crystal; system; functional; O-Hf-O angle [degrees]
gaseous HfCp2(OMe)2; name: bis(cyclopentadienyl)dimethoxohafnium; ωB97X-D3(BJ); 99